Calculated properties

According to r²SCAN, Hf<sub>4</sub>CO (space group P2<sub>1</sub>/c, no. 14) has an orbital-resolved DOS at E<sub>F</sub> for Hf 5d (eV⁻¹ per Hf atom) of 0.39, an orbital-resolved DOS at E<sub>F</sub> for C 2p (eV⁻¹ per C atom) of 0.10 and an orbital-resolved DOS at E<sub>F</sub> for O 2p (eV⁻¹ per O atom) of 0.041.
At the r²SCAN+U+rVV10 level, KMo<sub>2</sub>O<sub>2</sub>Cl<sub>6</sub> (space group C2/m, no. 12) shows an orbital-resolved DOS at E<sub>F</sub> for Mo 4d (eV⁻¹ per Mo atom) of 0.61, an orbital-resolved DOS at E<sub>F</sub> for O 2p (eV⁻¹ per O atom) of 0.11 and an orbital-resolved DOS at E<sub>F</sub> for Cl 3p (eV⁻¹ per Cl atom) of 0.12.
According to r²SCAN, MnNi2Zn2 (space group C2/m) has an orbital-resolved DOS at E<sub>F</sub> for Mn 3d (eV⁻¹ per Mn atom) of 0.30, an orbital-resolved DOS at E<sub>F</sub> for Ni 3d (eV⁻¹ per Ni atom) of 0.49 and an orbital-resolved DOS at E<sub>F</sub> for Zn 3d (eV⁻¹ per Zn atom) of 0.009.
According to r²SCAN, Ca<sub>3</sub>Co<sub>8</sub>B<sub>6</sub> (space group Fmmm, no. 69) has an orbital-resolved DOS at E<sub>F</sub> for Ca 3d (eV⁻¹ per Ca atom) of 0.12, an orbital-resolved DOS at E<sub>F</sub> for Co 3d (eV⁻¹ per Co atom) of 0.52 and an orbital-resolved DOS at E<sub>F</sub> for B 2p (eV⁻¹ per B atom) of 0.19.
According to r²SCAN, NpIr<sub>5</sub>P<sub>2</sub> (space group Immm, no. 71) has an orbital-resolved DOS at E<sub>F</sub> for Np 6d (eV⁻¹ per Np atom) of 0.14, an orbital-resolved DOS at E<sub>F</sub> for Np 5f (eV⁻¹ per Np atom) of 0.33, an orbital-resolved DOS at E<sub>F</sub> for Ir 5d (eV⁻¹ per Ir atom) of 0.28 and an orbital-resolved DOS at E<sub>F</sub> for P 3p (eV⁻¹ per P atom) of 0.051.
At the r²SCAN level, Ti<sub>3</sub>Se (space group I-4, no. 82) shows an orbital-resolved DOS at E<sub>F</sub> for Ti 3d (eV⁻¹ per Ti atom) of 0.91 and an orbital-resolved DOS at E<sub>F</sub> for Se 4p (eV⁻¹ per Se atom) of 0.051.
At the r²SCAN+rVV10 level, La<sub>2</sub>BiN (space group P4/nmm, no. 129) shows an orbital-resolved DOS at E<sub>F</sub> for La 5d (eV⁻¹ per La atom) of 0.039, an orbital-resolved DOS at E<sub>F</sub> for La 4f (eV⁻¹ per La atom) of 0.013, an orbital-resolved DOS at E<sub>F</sub> for Bi 6s (eV⁻¹ per Bi atom) of 0.00, an orbital-resolved DOS at E<sub>F</sub> for Bi 6p (eV⁻¹ per Bi atom) of 0.11 and an orbital-resolved DOS at E<sub>F</sub> for N 2p (eV⁻¹ per N atom) of 0.038.
According to r²SCAN, Ta<sub>3</sub>Nb (space group Fm-3m, no. 225) has an orbital-resolved DOS at E<sub>F</sub> for Ta 5d (eV⁻¹ per Ta atom) of 1.07 and an orbital-resolved DOS at E<sub>F</sub> for Nb 4d (eV⁻¹ per Nb atom) of 1.08.
According to r²SCAN, Fe<sub>3</sub>Ni<sub>2</sub>Pt<sub>4</sub> (space group C2/m, no. 12) has an orbital-resolved DOS at E<sub>F</sub> for Fe 3d (eV⁻¹ per Fe atom) of 0.56, an orbital-resolved DOS at E<sub>F</sub> for Ni 3d (eV⁻¹ per Ni atom) of 0.83 and an orbital-resolved DOS at E<sub>F</sub> for Pt 5d (eV⁻¹ per Pt atom) of 0.25.
At the r²SCAN level, Co<sub>3</sub>GeSb<sub>5</sub> (space group P2/m, no. 10) shows an orbital-resolved DOS at E<sub>F</sub> for Co 3d (eV⁻¹ per Co atom) of 0.16, an orbital-resolved DOS at E<sub>F</sub> for Ge 4s (eV⁻¹ per Ge atom) of 0.009, an orbital-resolved DOS at E<sub>F</sub> for Ge 4p (eV⁻¹ per Ge atom) of 0.053, an orbital-resolved DOS at E<sub>F</sub> for Sb 5s (eV⁻¹ per Sb atom) of 0.011 and an orbital-resolved DOS at E<sub>F</sub> for Sb 5p (eV⁻¹ per Sb atom) of 0.076.
At the r²SCAN level, Na3Mn2ScSe6 (space group C2/m) shows an orbital-resolved DOS at E<sub>F</sub> for Mn 3d (eV⁻¹ per Mn atom) of 0.54, an orbital-resolved DOS at E<sub>F</sub> for Sc 3d (eV⁻¹ per Sc atom) of 0.11 and an orbital-resolved DOS at E<sub>F</sub> for Se 4p (eV⁻¹ per Se atom) of 0.52.
According to r²SCAN, LaFe<sub>2</sub>Al<sub>3</sub> (space group Cmcm, no. 63) has an orbital-resolved DOS at E<sub>F</sub> for La 5d (eV⁻¹ per La atom) of 0.62, an orbital-resolved DOS at E<sub>F</sub> for La 4f (eV⁻¹ per La atom) of 0.072, an orbital-resolved DOS at E<sub>F</sub> for Fe 3d (eV⁻¹ per Fe atom) of 0.90 and an orbital-resolved DOS at E<sub>F</sub> for Al 3p (eV⁻¹ per Al atom) of 0.21.